With rev-vdW-DF2, we obtain for the reaction Al(N(CH3)2)3I* → Al(N(CH3)2)2I* + N(CH3)2* on Al-terminated θ-CuAl2(001) (remark: DFT didn't follow the whole path) a Al-N distance in the transition state (breaking bond) of 2.00 Å, a magnitude of the transition state's imaginary frequency (rigid slab) of 7 cm-1, a net Bader charge on the adsorbate in the transition state of -1.03 e and a zero-point correction to the forward barrier of -0.03 eV.